Relaxed structures from a DFT study of Si2H6 adsorbed on Si-terminated NiSi2(111) precovered with 9.5 Cl per nm²

They can include metastable forms and reference structures, such as a clean host or a free molecule. Learned potentials proposed many of the starting structures, and made any amorphous part.

A slab (Cl11H6Ni36Si74), relaxed in rev-vdW-DF2 with the first 54 atoms held:
127
Lattice="11.5344 0 0 -5.7672 9.9891 0 0 0 30" pbc="T T F"
Si 0 2.22 6
Si 3.845 2.22 6
Si 7.69 2.22 6
Si -1.922 5.55 6
Si 1.922 5.55 6
Si 5.767 5.55 6
Si -3.845 8.879 6
Si 0 8.879 6
Si 3.845 8.879 6
Ni 1.922 1.11 6.785
Ni 5.767 1.11 6.785
Ni 9.612 1.11 6.785
Ni 0 4.44 6.785
Ni 3.845 4.44 6.785
Ni 7.69 4.44 6.785
Ni -1.922 7.769 6.785
Ni 1.922 7.769 6.785
Ni 5.767 7.769 6.785
Si 0 0 7.57
Si 3.845 0 7.57
Si 7.69 0 7.57
Si -1.922 3.33 7.57
Si 1.922 3.33 7.57
Si 5.767 3.33 7.57
Si -3.845 6.659 7.57
Si 0 6.659 7.57
Si 3.845 6.659 7.57
Si 1.922 1.11 9.139
Si 5.767 1.11 9.139
Si 9.612 1.11 9.139
Si 0 4.44 9.139
Si 3.845 4.44 9.139
Si 7.69 4.44 9.139
Si -1.922 7.769 9.139
Si 1.922 7.769 9.139
Si 5.767 7.769 9.139
Ni 0 0 9.924
Ni 3.845 0 9.924
Ni 7.69 0 9.924
Ni -1.922 3.33 9.924
Ni 1.922 3.33 9.924
Ni 5.767 3.33 9.924
Ni -3.845 6.659 9.924
Ni 0 6.659 9.924
Ni 3.845 6.659 9.924
Si 0 2.22 10.709
Si 3.845 2.22 10.709
Si 7.69 2.22 10.709
Si -1.922 5.55 10.709
Si 1.922 5.55 10.709
Si 5.767 5.55 10.709
Si -3.845 8.879 10.709
Si 0 8.879 10.709
Si 3.845 8.879 10.709
Si 3.862 0.006 12.287
Si -1.904 3.307 12.288
Si 1.961 3.319 12.311
Si 5.81 3.31 12.279
Si -3.829 6.64 12.294
Si 0.031 6.648 12.308
Si 3.885 6.632 12.292
Si -5.749 9.965 12.29
Si 1.941 9.965 12.268
Ni 7.727 2.176 13.024
Ni -1.918 5.527 13.041
Ni 5.808 5.511 13.039
Ni -3.83 8.863 13.041
Ni 0.004 8.885 13.003
Ni 3.865 8.852 13.025
Ni 0.016 2.188 13.055
Ni 3.906 2.224 13.065
Ni 1.979 5.54 13.078
Si 1.98 1.102 13.781
Si 0.02 4.431 13.756
Si 5.777 7.729 13.828
Si -1.901 7.755 13.83
Si 5.812 1.108 13.943
Si 9.634 1.07 13.89
Si 3.905 4.433 13.94
Si 7.706 4.38 13.905
Si 1.928 7.786 13.859
Si 7.783 2.114 15.409
Si -0.027 8.904 15.379
Si 3.863 8.886 15.437
Si 0.086 2.224 15.494
Si 3.99 2.255 15.534
Si -1.924 5.541 15.496
Si 5.844 5.486 15.483
Si 1.948 5.63 15.539
Si -3.793 8.862 15.489
Ni 2.043 1.121 16.002
Ni 0.039 4.472 15.977
Ni 5.807 7.728 16.06
Ni -1.894 7.762 16.094
Ni 1.868 7.868 16.129
Ni 9.78 1.109 16.172
Ni 7.735 4.328 16.182
Ni 3.833 4.532 16.219
Ni 5.88 1.086 16.285
Si 1.896 3.33 16.872
Si -1.806 3.39 16.936
Si -5.573 9.936 16.904
Si -3.813 6.612 16.997
Si 0.001 6.662 16.951
Si 3.81 6.845 16.974
Si -1.879 9.986 16.991
Si 6.434 2.967 17.617
Si 1.375 9.607 17.598
Cl 8.984 0.527 18.232
Cl 4.702 4.092 18.285
Cl 1.739 3.217 18.932
Cl 3.604 0.207 19.028
Cl -1.542 3.437 18.984
Cl 0.017 6.248 18.973
Cl 3.733 7.028 19.045
Cl -5.398 9.875 18.969
Cl 7.689 6.579 19.071
Cl 6.952 2.622 19.617
Cl 0.814 9.213 19.554
H 3.721 2.296 21.159
H 5.752 5.394 21.24
H 3.507 5.814 22.057
Si 4.778 5.072 22.324
Si 4.353 2.769 22.425
H 5.616 2.003 22.646
H 3.418 2.481 23.555
H 5.337 5.547 23.625

A slab (Cl11H6Ni36Si74), relaxed in rev-vdW-DF2 with the first 54 atoms held:
127
Lattice="11.5344 0 0 -5.7672 9.9891 0 0 0 30" pbc="T T F"
Si 0 2.22 6
Si 3.845 2.22 6
Si 7.69 2.22 6
Si -1.922 5.55 6
Si 1.922 5.55 6
Si 5.767 5.55 6
Si -3.845 8.879 6
Si 0 8.879 6
Si 3.845 8.879 6
Ni 1.922 1.11 6.785
Ni 5.767 1.11 6.785
Ni 9.612 1.11 6.785
Ni 0 4.44 6.785
Ni 3.845 4.44 6.785
Ni 7.69 4.44 6.785
Ni -1.922 7.769 6.785
Ni 1.922 7.769 6.785
Ni 5.767 7.769 6.785
Si 0 0 7.57
Si 3.845 0 7.57
Si 7.69 0 7.57
Si -1.922 3.33 7.57
Si 1.922 3.33 7.57
Si 5.767 3.33 7.57
Si -3.845 6.659 7.57
Si 0 6.659 7.57
Si 3.845 6.659 7.57
Si 1.922 1.11 9.139
Si 5.767 1.11 9.139
Si 9.612 1.11 9.139
Si 0 4.44 9.139
Si 3.845 4.44 9.139
Si 7.69 4.44 9.139
Si -1.922 7.769 9.139
Si 1.922 7.769 9.139
Si 5.767 7.769 9.139
Ni 0 0 9.924
Ni 3.845 0 9.924
Ni 7.69 0 9.924
Ni -1.922 3.33 9.924
Ni 1.922 3.33 9.924
Ni 5.767 3.33 9.924
Ni -3.845 6.659 9.924
Ni 0 6.659 9.924
Ni 3.845 6.659 9.924
Si 0 2.22 10.709
Si 3.845 2.22 10.709
Si 7.69 2.22 10.709
Si -1.922 5.55 10.709
Si 1.922 5.55 10.709
Si 5.767 5.55 10.709
Si -3.845 8.879 10.709
Si 0 8.879 10.709
Si 3.845 8.879 10.709
Si 0.026 0.003 12.292
Si -1.911 3.313 12.29
Si 1.946 3.332 12.27
Si 5.78 3.305 12.278
Si -3.822 6.634 12.31
Si 0.03 6.644 12.308
Si 3.892 6.645 12.287
Si -1.893 9.987 12.289
Si 1.951 9.987 12.294
Ni 0.025 2.224 13.029
Ni 3.845 2.212 13.021
Ni 7.695 2.208 13.036
Ni 1.981 5.549 13.003
Ni 0.035 8.89 13.046
Ni 3.882 8.88 13.04
Ni -1.903 5.509 13.073
Ni 5.796 5.5 13.066
Ni -3.823 8.886 13.058
Si 9.627 1.127 13.822
Si 5.787 7.729 13.777
Si -1.884 7.758 13.757
Si 1.957 7.763 13.834
Si 1.94 1.117 13.891
Si 5.764 1.13 13.904
Si 0.069 4.434 13.861
Si 3.879 4.405 13.941
Si 7.714 4.396 13.936
Si 0.086 2.213 15.44
Si 3.796 2.199 15.409
Si 2.042 5.567 15.38
Si 7.689 2.192 15.479
Si 5.809 5.415 15.53
Si -1.78 5.497 15.536
Si -3.795 8.813 15.497
Si 3.892 8.848 15.487
Si 0.085 8.89 15.503
Ni -1.825 7.729 15.977
Ni 5.804 7.668 15.999
Ni 9.649 1.104 16.052
Ni 0.198 4.448 16.131
Ni 1.995 7.753 16.099
Ni 1.931 0.977 16.172
Ni 5.741 1.133 16.18
Ni 7.866 4.411 16.213
Ni 3.855 4.361 16.283
Si -3.746 6.688 16.867
Si -1.837 9.868 16.937
Si 5.715 9.857 16.894
Si 7.722 0.003 16.989
Si -1.661 3.274 16.969
Si 3.908 6.627 16.997
Si 0.089 6.668 16.956
Si 5.204 2.941 17.611
Si 1.95 4.005 17.597
Cl 1.813 1.956 18.232
Cl 7.043 3.882 18.274
Cl -3.761 6.88 18.926
Cl -1.472 3.236 19.04
Cl 4.257 6.752 19.034
Cl -0.277 6.873 18.978
Cl -1.933 9.622 18.984
Cl 5.569 9.73 18.958
Cl 7.722 0.041 19.064
Cl 4.646 2.676 19.612
Cl 1.885 4.692 19.55
H 7.59 3.057 21.2
H -0.027 9.769 21.497
H 9.032 1.25 21.935
Si 7.838 2.074 22.295
Si 5.964 0.707 22.647
H 4.74 1.543 22.83
H 8.147 2.829 23.547
H 0.399 9.877 23.88

A slab (Cl11H6Ni36Si74), relaxed in rev-vdW-DF2 with the first 54 atoms held:
127
Lattice="11.5344 0 0 -5.7672 9.9891 0 0 0 30" pbc="T T F"
Si 0 2.22 6
Si 3.845 2.22 6
Si 7.69 2.22 6
Si -1.922 5.55 6
Si 1.922 5.55 6
Si 5.767 5.55 6
Si -3.845 8.879 6
Si 0 8.879 6
Si 3.845 8.879 6
Ni 1.922 1.11 6.785
Ni 5.767 1.11 6.785
Ni 9.612 1.11 6.785
Ni 0 4.44 6.785
Ni 3.845 4.44 6.785
Ni 7.69 4.44 6.785
Ni -1.922 7.769 6.785
Ni 1.922 7.769 6.785
Ni 5.767 7.769 6.785
Si 0 0 7.57
Si 3.845 0 7.57
Si 7.69 0 7.57
Si -1.922 3.33 7.57
Si 1.922 3.33 7.57
Si 5.767 3.33 7.57
Si -3.845 6.659 7.57
Si 0 6.659 7.57
Si 3.845 6.659 7.57
Si 1.922 1.11 9.139
Si 5.767 1.11 9.139
Si 9.612 1.11 9.139
Si 0 4.44 9.139
Si 3.845 4.44 9.139
Si 7.69 4.44 9.139
Si -1.922 7.769 9.139
Si 1.922 7.769 9.139
Si 5.767 7.769 9.139
Ni 0 0 9.924
Ni 3.845 0 9.924
Ni 7.69 0 9.924
Ni -1.922 3.33 9.924
Ni 1.922 3.33 9.924
Ni 5.767 3.33 9.924
Ni -3.845 6.659 9.924
Ni 0 6.659 9.924
Ni 3.845 6.659 9.924
Si 0 2.22 10.709
Si 3.845 2.22 10.709
Si 7.69 2.22 10.709
Si -1.922 5.55 10.709
Si 1.922 5.55 10.709
Si 5.767 5.55 10.709
Si -3.845 8.879 10.709
Si 0 8.879 10.709
Si 3.845 8.879 10.709
Si 0.026 0.002 12.292
Si -1.911 3.313 12.29
Si 1.946 3.332 12.27
Si 5.781 3.305 12.278
Si -3.822 6.634 12.31
Si 0.03 6.643 12.308
Si 3.893 6.644 12.287
Si -1.893 9.987 12.289
Si 1.951 9.986 12.294
Ni 0.025 2.223 13.029
Ni 3.845 2.212 13.021
Ni 7.696 2.208 13.036
Ni 1.981 5.548 13.003
Ni 0.036 8.89 13.046
Ni 3.882 8.879 13.04
Ni -1.903 5.509 13.074
Ni 5.796 5.499 13.066
Ni -3.823 8.886 13.058
Si 9.628 1.126 13.822
Si 5.787 7.728 13.777
Si -1.884 7.758 13.757
Si 1.957 7.762 13.834
Si 1.941 1.117 13.891
Si 5.764 1.129 13.904
Si 0.069 4.434 13.861
Si 3.879 4.404 13.941
Si 7.714 4.396 13.937
Si 0.086 2.213 15.44
Si 3.796 2.198 15.409
Si 2.043 5.566 15.38
Si 7.689 2.192 15.479
Si 5.809 5.414 15.531
Si -1.779 5.496 15.537
Si -3.795 8.812 15.497
Si 3.893 8.847 15.487
Si 0.085 8.889 15.503
Ni -1.825 7.728 15.977
Ni 5.805 7.667 15.999
Ni 9.649 1.103 16.052
Ni 0.198 4.447 16.132
Ni 1.995 7.751 16.098
Ni 1.931 0.976 16.172
Ni 5.741 1.132 16.179
Ni 7.866 4.41 16.214
Ni 3.855 4.36 16.283
Si -3.746 6.686 16.867
Si -1.836 9.868 16.936
Si 5.715 9.856 16.894
Si 7.722 0.001 16.986
Si -1.661 3.272 16.97
Si 3.908 6.626 16.997
Si 0.089 6.667 16.956
Si 5.205 2.939 17.612
Si 1.951 4.005 17.597
Cl 1.813 1.955 18.232
Cl 7.043 3.88 18.275
Cl -3.761 6.878 18.927
Cl -1.472 3.234 19.041
Cl 4.256 6.752 19.034
Cl -0.277 6.872 18.978
Cl -1.935 9.62 18.983
Cl 5.569 9.729 18.958
Cl 7.723 0.035 19.061
Cl 4.647 2.672 19.613
Cl 1.885 4.691 19.551
H 7.6 2.932 21.19
H -0.012 9.638 21.478
H 9.034 1.133 21.96
Si 7.832 1.957 22.295
Si 5.957 0.585 22.624
H 4.726 1.419 22.779
H 8.117 2.72 23.548
H 0.373 9.766 23.866

A slab (Cl11H6Ni36Si74), relaxed in rev-vdW-DF2 with the first 54 atoms held:
127
Lattice="11.5344 0 0 -5.7672 9.9891 0 0 0 30" pbc="T T F"
Si 0 2.22 6
Si 3.845 2.22 6
Si 7.69 2.22 6
Si -1.922 5.55 6
Si 1.922 5.55 6
Si 5.767 5.55 6
Si -3.845 8.879 6
Si 0 8.879 6
Si 3.845 8.879 6
Ni 1.922 1.11 6.785
Ni 5.767 1.11 6.785
Ni 9.612 1.11 6.785
Ni 0 4.44 6.785
Ni 3.845 4.44 6.785
Ni 7.69 4.44 6.785
Ni -1.922 7.769 6.785
Ni 1.922 7.769 6.785
Ni 5.767 7.769 6.785
Si 0 0 7.57
Si 3.845 0 7.57
Si 7.69 0 7.57
Si -1.922 3.33 7.57
Si 1.922 3.33 7.57
Si 5.767 3.33 7.57
Si -3.845 6.659 7.57
Si 0 6.659 7.57
Si 3.845 6.659 7.57
Si 1.922 1.11 9.139
Si 5.767 1.11 9.139
Si 9.612 1.11 9.139
Si 0 4.44 9.139
Si 3.845 4.44 9.139
Si 7.69 4.44 9.139
Si -1.922 7.769 9.139
Si 1.922 7.769 9.139
Si 5.767 7.769 9.139
Ni 0 0 9.924
Ni 3.845 0 9.924
Ni 7.69 0 9.924
Ni -1.922 3.33 9.924
Ni 1.922 3.33 9.924
Ni 5.767 3.33 9.924
Ni -3.845 6.659 9.924
Ni 0 6.659 9.924
Ni 3.845 6.659 9.924
Si 0 2.22 10.709
Si 3.845 2.22 10.709
Si 7.69 2.22 10.709
Si -1.922 5.55 10.709
Si 1.922 5.55 10.709
Si 5.767 5.55 10.709
Si -3.845 8.879 10.709
Si 0 8.879 10.709
Si 3.845 8.879 10.709
Si 0.026 0.003 12.292
Si -1.911 3.312 12.291
Si 1.945 3.331 12.27
Si 5.78 3.305 12.279
Si -3.821 6.634 12.31
Si 0.029 6.644 12.308
Si 3.892 6.644 12.287
Si -1.893 9.986 12.288
Si 1.951 9.987 12.294
Ni 0.025 2.223 13.03
Ni 3.845 2.211 13.019
Ni 7.695 2.208 13.036
Ni 1.98 5.548 13.003
Ni 0.036 8.89 13.045
Ni 3.881 8.88 13.04
Ni -1.903 5.509 13.074
Ni 5.796 5.5 13.066
Ni -3.823 8.886 13.058
Si 9.626 1.127 13.824
Si 5.787 7.73 13.772
Si -1.883 7.758 13.757
Si 1.956 7.763 13.834
Si 1.94 1.117 13.892
Si 5.764 1.129 13.905
Si 0.068 4.433 13.862
Si 3.879 4.403 13.937
Si 7.714 4.395 13.937
Si 0.085 2.212 15.442
Si 3.796 2.196 15.407
Si 2.039 5.565 15.378
Si 7.688 2.192 15.481
Si 5.809 5.414 15.528
Si -1.779 5.496 15.537
Si -3.793 8.814 15.497
Si 0.085 8.891 15.503
Si 3.891 8.851 15.487
Ni -1.823 7.729 15.977
Ni 5.806 7.669 15.992
Ni 9.647 1.105 16.056
Ni 0.197 4.445 16.133
Ni 1.994 7.753 16.099
Ni 1.932 0.976 16.175
Ni 5.74 1.134 16.181
Ni 7.866 4.412 16.215
Ni 3.854 4.357 16.277
Si -3.745 6.688 16.864
Si -1.835 9.867 16.94
Si 5.715 9.858 16.893
Si 7.72 0.003 16.998
Si -1.662 3.273 16.975
Si 3.907 6.624 16.974
Si 0.089 6.667 16.956
Si 5.203 2.94 17.616
Si 1.954 4.003 17.594
Cl 1.814 1.956 18.237
Cl 7.04 3.887 18.276
Cl -3.762 6.886 18.923
Cl -1.474 3.237 19.048
Cl 4.292 6.735 19.003
Cl -0.282 6.862 18.978
Cl -1.929 9.619 18.988
Cl 5.567 9.723 18.957
Cl 7.715 0.053 19.073
Cl 1.899 4.7 19.546
Cl 4.653 2.673 19.617
H 1.98 7.496 21.269
H 5.231 5.482 21.595
H 3.924 8.81 21.883
Si 3.022 7.701 22.318
Si 4.256 5.739 22.696
H 3.341 4.562 22.804
H 2.345 8.113 23.585
H 5.015 5.867 23.976

A slab (Cl11Ni36Si72), relaxed in rev-vdW-DF2 with the first 54 atoms held:
119
Lattice="11.5344 0 0 -5.7672 9.9891 0 0 0 30" pbc="T T F"
Si 0 2.22 6
Si 3.845 2.22 6
Si 7.69 2.22 6
Si -1.922 5.55 6
Si 1.922 5.55 6
Si 5.767 5.55 6
Si -3.845 8.879 6
Si 0 8.879 6
Si 3.845 8.879 6
Ni 1.922 1.11 6.785
Ni 5.767 1.11 6.785
Ni 9.612 1.11 6.785
Ni 0 4.44 6.785
Ni 3.845 4.44 6.785
Ni 7.69 4.44 6.785
Ni -1.922 7.769 6.785
Ni 1.922 7.769 6.785
Ni 5.767 7.769 6.785
Si 0 0 7.57
Si 3.845 0 7.57
Si 7.69 0 7.57
Si -1.922 3.33 7.57
Si 1.922 3.33 7.57
Si 5.767 3.33 7.57
Si -3.845 6.659 7.57
Si 0 6.659 7.57
Si 3.845 6.659 7.57
Si 1.922 1.11 9.139
Si 5.767 1.11 9.139
Si 9.612 1.11 9.139
Si 0 4.44 9.139
Si 3.845 4.44 9.139
Si 7.69 4.44 9.139
Si -1.922 7.769 9.139
Si 1.922 7.769 9.139
Si 5.767 7.769 9.139
Ni 0 0 9.924
Ni 3.845 0 9.924
Ni 7.69 0 9.924
Ni -1.922 3.33 9.924
Ni 1.922 3.33 9.924
Ni 5.767 3.33 9.924
Ni -3.845 6.659 9.924
Ni 0 6.659 9.924
Ni 3.845 6.659 9.924
Si 0 2.22 10.709
Si 3.845 2.22 10.709
Si 7.69 2.22 10.709
Si -1.922 5.55 10.709
Si 1.922 5.55 10.709
Si 5.767 5.55 10.709
Si -3.845 8.879 10.709
Si 0 8.879 10.709
Si 3.845 8.879 10.709
Si 3.862 0.006 12.287
Si -1.904 3.309 12.289
Si 1.961 3.319 12.311
Si 5.81 3.31 12.279
Si -3.829 6.641 12.294
Si 0.031 6.649 12.308
Si 3.884 6.633 12.292
Si -5.749 9.966 12.291
Si 1.941 9.965 12.268
Ni 7.727 2.177 13.024
Ni -1.917 5.528 13.042
Ni 5.808 5.512 13.039
Ni -3.831 8.863 13.041
Ni 0.004 8.885 13.004
Ni 3.865 8.852 13.025
Ni 0.016 2.188 13.055
Ni 3.906 2.225 13.064
Ni 1.979 5.54 13.077
Si 1.98 1.103 13.782
Si 0.02 4.431 13.756
Si 5.777 7.729 13.829
Si -1.902 7.756 13.834
Si 5.812 1.108 13.943
Si 9.634 1.07 13.889
Si 3.905 4.433 13.94
Si 7.706 4.381 13.905
Si 1.928 7.785 13.86
Si 7.783 2.115 15.409
Si -0.027 8.905 15.38
Si 3.862 8.885 15.437
Si 0.086 2.225 15.493
Si 3.99 2.255 15.533
Si -1.924 5.544 15.498
Si 5.843 5.487 15.483
Si 1.949 5.63 15.539
Si -3.794 8.863 15.49
Ni 2.043 1.122 16.002
Ni 0.038 4.474 15.976
Ni 5.806 7.728 16.061
Ni -1.896 7.767 16.1
Ni 1.869 7.867 16.13
Ni 9.78 1.11 16.171
Ni 7.735 4.33 16.182
Ni 3.833 4.533 16.219
Ni 5.88 1.087 16.284
Si 1.895 3.331 16.873
Si -1.807 3.39 16.935
Si -5.573 9.937 16.902
Si 3.888 0.003 17
Si -3.815 6.612 17
Si 0 6.663 16.951
Si 3.81 6.845 16.98
Si 6.435 2.966 17.619
Si 1.377 9.608 17.594
Cl 8.985 0.527 18.231
Cl 4.702 4.091 18.281
Cl 1.737 3.22 18.933
Cl 3.608 0.239 19.038
Cl -1.544 3.434 18.982
Cl 0.01 6.245 18.972
Cl -5.395 9.874 18.966
Cl 7.683 6.576 19.074
Cl 3.739 7.026 19.053
Cl 0.811 9.207 19.545
Cl 6.945 2.623 19.619
